First-principles data

GGA-PBEsol run on ordered InP0.5Sb0.5 (space group R3m, rhombohedral), at a pressure of 4 GPa finished: atomic volume = 27.7 Å³/atom
GGA-PBE run on NiAs-type molybdenum mononitride finished: mass density = 9.059 g/cm^3, mean nearest-neighbour (NN) spacing = 2.179 Å, length of lattice vector a = 2.861 Å, unit-cell edge length c = 5.687 Å, average distance from the Mo site to its 6 nearest neighbors = 2.179 Å; vs expt.: MoN (hexagonal): density = 9.2 g/cm³ (298 K)
GGA-PBEsol run on Hf3GeO8 (space group R-3, rhombohedral) finished: atomic volume = 10.6 Å³/atom
GGA-PBEsol run on Sr2SnRuO6 (space group I4/m, tetragonal) finished: length of lattice vector a = 5.579 Å, unit-cell edge length c = 8.101 Å, mass density = 6.467 g/cm^3, mean nearest-neighbour (NN) spacing = 2.106 Å
PBE+U run on Rb3Gd2Cl9 (space group P-3m1, trigonal) finished: magnetic moment = 1.00 μB per atom
GGA-PBEsol run on PbCdSnTe3 (space group Cm, monoclinic), uniaxially strained by +1.5% along [100] finished: length of lattice vector a = 19.57 Å, length of lattice vector b = 4.425 Å, unit-cell edge length c = 8.795 Å, mass density = 7.393 g/cm^3, mean nearest-neighbour (NN) spacing = 3.076 Å, shortest Sn nearest-neighbour distance = 3.075 Å
GGA-PBEsol run on PdNiSi2 (space group P2_1/m, monoclinic), ε_biax = -0.75% in the (001) plane finished: length of lattice vector a = 7.838 Å, length of lattice vector b = 3.376 Å, unit-cell edge length c = 7.974 Å, mass density = 6.993 g/cm^3, mean nearest-neighbour (NN) spacing = 2.322 Å, shortest Si nearest-neighbour distance = 2.283 Å
PET-OMat-S (machine-learned potential) run on Ti2TaAlRu4 (space group P4/mmm, tetragonal) finished: Voigt–Reuss–Hill shear modulus = 111.2 GPa, E_VRH = 283.7 GPa, elastic constant C11 = 360.3 GPa, elastic constant C12 = 152.4 GPa, elastic constant C13 = 122.3 GPa, elastic constant C33 = 386.3 GPa
GGA-PBEsol run on Na2Li2OTe (space group R3m, rhombohedral) finished: computed band gap Eg = 0.96 eV
revPBE run on NbIrAl2 (space group I-4m2, tetragonal) finished: mean density of states in a window of roughly ±0.2 eV centred on EF = 0.652 states/eV per atom, ⟨vF⟩ = 3.197 10⁵ m/s
SevenNet-l3i5 (machine-learned potential) run on Hf3Zr3Ti2O16 (space group C2, monoclinic), ε_biax = +1% in the (010) plane finished: atomic volume = 11.4 Å³/atom
PBE+D3(BJ) run on Hf2TiS6 (space group C2/m, monoclinic) finished: computed band gap Eg = 0.30 eV
GGA-PBE run on lutetium tantalate (space group P-4m2, tetragonal), at a pressure of 3 GPa finished: computed min. direct gap = 2.729 eV
GW (G₀W₀@LDA) run on rock-salt BaSe (space group Fm-3m), at 0.5 GPa finished: computed min. direct gap = 3.042 eV; vs expt.: BaSe (NaCl structure, Fm-3m) at ambient pressure: smallest direct gap = 3.66 eV (2 K, at X)
GGA-PBEsol run on HfZrGe2O8 (space group I-4m2), -3% biaxial strain in the (001) plane finished: computed band gap Eg = 4.24 eV
GGA-PBE run on germanium antimonide (space group Fm-3m, cubic), ε_biax = +2% in the (001) plane finished: mass density = 6.318 g/cm^3, mean nearest-neighbour (NN) spacing = 2.898 Å, shortest Ge nearest-neighbour distance = 2.898 Å, longest Ge bond length in the first coordination shell = 2.969 Å, out-of-plane strain normal to (001) = -0.418 %